Computed values

[r²SCAN] Te in place of Si at the interface of GaP on Si(001), 1.69×10¹⁴ per cm²: ΔE_seg (bulk Si → interface) = -0.23 eV
[r2SCAN+rVV10] film of Pnma LaGaO3(100) on P-43m Cu3TaSe4(110): ideal work of separation (W_sep) = 0.99 J m⁻², shortest distance across the interface = 1.97 Å, interface dipole Δ = -1.63 eV
[dielectric-dependent PBE0] a-Sn0.8Dy0.2O1.9 on GaN (remark: a learned potential made the glass; 4f levels left out): calculated insulator band gap = 3.471 eV
[r2SCAN+rVV10] film of Pm-3m ZrRh3(100) on P4mm BaTiO3(100): shortest distance across the interface = 2.06 Å, interface dipole Δ = 0.12 eV
[r2SCAN+rVV10] P63/mmc ZrNi3(0001) on P-3m1 HfTe2(0001): ideal work of separation (W_sep) = 1.35 J m⁻², shortest distance across the interface = 2.54 Å, contact potential difference V_CPD = -0.15 eV
[r²SCAN] interfacial B occupying an Ge-or-Si site in the NiSi0.5Ge0.5(010)/Si0.5Ge0.5(001) contact, 1.62×10¹⁴ cm⁻² (remark: the Fermi level reaches a band edge; an idealized interface; this method failed its lab check): change in n-type Schottky barrier height (doped − undoped) = 0.06 eV
[r²SCAN] Pb3La/a-Al2O3 interface (remark: a learned potential made the glass; this method failed a lab check: effective work function on HfO₂): EWF = 3.720 eV
[HSE06 + SOC] In0.4375Al0.5625As/GaAs0.3125Sb0.6875 heterojunction, strained to InP (001): conduction band offset (GaAs0.3125Sb0.6875 relative to In0.4375Al0.5625As) = 0.013 eV, valence band offset (In0.4375Al0.5625As relative to GaAs0.3125Sb0.6875) = -0.889 eV, calculated energy gap of In0.4375Al0.5625As = 1.528 eV, calculated energy gap of GaAs0.3125Sb0.6875 = 0.652 eV